r2SCAN meta-GGA predicts that HfRhGe [P-62m] has a bulk elastic modulus of 192 GPa.
DD-r2SCANH with spin-orbit coupling gives Ge2 Se6 Si1 [I-42d] an offset of the lowest direct gap above the band gap computed with DD-r²SCANH of 0.09 eV.
r2SCAN meta-GGA predicts that Cu4 Ni5 [P-3m1] has a shear modulus μ of 81 GPa and an elastic modulus of 214 GPa.
r2SCAN meta-GGA gives Nb5 Pd1 [Cmmm] a total magnetic moment per atom of 0.00 μB per atom.
r2SCAN+rVV10 gives LiZn3Ga [Cmcm] a shear modulus μ of 44 GPa and an elastic modulus of 108 GPa.
r2SCAN+rVV10 predicts that L10 TiAl has a bulk elastic modulus of 117 GPa. Experimentally, TiAl (γ, P4/mmm) has a bulk modulus of 110 GPa (298 K).
r2SCAN+rVV10 gives KAgBi2O4 [C2/m] a calculated E_gap of 2.19 eV.
r2SCAN meta-GGA predicts that Ag1 Ca2 O6 Sb1 [P2₁/m] has a calculated density of 5.27 g/cc, an energy relative to competing phases of 51 meV per atom and a cohesive energy E_c of 4.62 eV/atom.
RPBE predicts that the (201) C4 Nb1 Ta3 surface [Cmmm] has a DFT-RPBE adsorption energy E_ads of H of 0.146 eV.
r2SCAN meta-GGA predicts that the (100) Eu1 Pr5 surface [Cmmm] has a vacuum work function of 2.72 eV.
r2SCAN meta-GGA predicts that I3 O9 Sm1 [P2₁/c] has an E_f of -1.05 eV/atom. Experiment gives I3 O9 Sm1 (phase not stated) a formation enthalpy of -1381 kJ/mol (298 K).
r2SCAN meta-GGA predicts that Ga2 Ti1 Zn1 [P4/mmm] has a total magnetic moment per atom of 0.00 μB per atom.
r2SCAN meta-GGA gives full-Heusler Co₂MnGa a highest magnetic moment on any atom of 2.95 μB, a μ_0M of 1.12 T, an abs(P(E_F)) of 20 % and an E(lowest non-FM order) − E(FM) of 26 meV per magnetic atom. Measurements on it find an ordered moment of 3 μB (L21, for Mn) and a saturation moment per atom of 1.01 μB (cubic Heusler).
the RPA on formation and cohesion (on r2SCAN's orbitals) predicts that N2 Rb1 V1 [I-42d] has a RPA formation energy of -0.69 eV/atom.
r2SCAN+D4 gives the (001) surface of VTe2I2 [C2/m] a γ_surf of 0.10 J/m².
r2SCAN+rVV10 predicts that Al2 Ni1 Se4 [P-3m1] has a V/N of 22.5 Å³/atom.